Neutral antisite Ge on the Sn sublattice (GeSn) in orthorhombic SnSi5C4Ge2 (Pmm2) (48-site supercell) was studied in DFT (PBEsol), where its density of states N(E) averaged over approximately EF ± 0.4 eV equals 0.162 states/eV per atom.
Within DFT (PBEsol), tetragonal LaPt2B2C (I4/mmm) is found to have a mean atomic volume of 13 Å³ per atom.
Within DFT (PBEsol), the (100) surface of Cs2TlVSe4 (I-42m) (8.4 Å film) is found to have a surface formation energy of 0.2 J/m².
trigonal TaWMo2N4 (P-3m1) was studied in DFT (r2SCAN), where its cell parameter a equals 2.853 Å and its cell parameter along the c axis equals 11.56 Å.
a tetragonal Pt3Cu4(001) slab (I4/mmm) (12.1 Å slab) was studied in HSEsol (remark: doubtful: it includes the strain energy of another functional's geometry), where its surface formation energy equals 2.2 J/m².
Br-site S (SBr) (site 1 of 2) in rhombohedral Na2PbMnBr6 (R3) (1 out of 18) was studied in PBEsol+DMFT, where its maximum long-time d-shell magnetic moment in the paramagnetic phase equals 4.872 Bohr magnetons and its highest instantaneous on-site magnetic moment of the d electrons equals 4.885 Bohr magnetons.
Within DFT (LDA), TiW2 (I4/mmm) is found to have a density of states N(E) averaged over approximately EF ± 0.2 eV of 0.960 states/eV per atom and a mean Fermi speed of 4.323 10⁵ m/s.
Within hybrid DFT (HSE06), Ge-site Bi (BiGe) in monoclinic In2Ge2O7 (1 out of 6) is found to have a substitution energy E_sub of 4.5 eV.
Within DFT (PBEsol), CoPdNi3 (Imm2) is found to have a cell parameter a of 2.542 Å, a unit-cell edge length b of 3.510 Å, a cell parameter along the c axis of 12.69 Å, a density of 10.01 g/cm3, a ⟨dNN⟩ of 2.426 Å and an average distance d_avg from Co to the 12 nearest atoms of 2.530 Å.
Within DFT (LDA), a rhombohedral NaAgF2(100) slab (R-3m) (13.6 Å slab) is found to have an electron affinity (EA) of 4.3 eV.
Within DFT (r2SCAN), rhombohedral Hf2PtNiSi2 (R3m) is found to have a cell parameter a of 4.186 Å, a cell parameter along the c axis of 20.52 Å, a density of 10.67 g/cm3, a ⟨dNN⟩ of 2.516 Å and a shortest interatomic contact of 2.469 Å.
Within SevenNet-l3i5 (machine-learned potential), neutral antisite As on the P sublattice (AsP) in monoclinic Sc4PAsSb2 (P2/m) (pure-element reservoirs, 32-atom supercell) is found to have a defect formation enthalpy ΔHf of 0.3 eV.